formula	symmetry	functional	result
HgPbSe2	C2/m	OFR2	density of states within about 0.2 eV of the Fermi energy 0.155 states/eV per atom
Hf3Mn4Al	R-3m	DFT (LDA)	density of states within about 0.2 eV of the Fermi energy 1.016 states/eV per atom; spin polarisation in the vicinity of the Fermi level -80.60 %; largest on-site spin moment 1.804 μ_B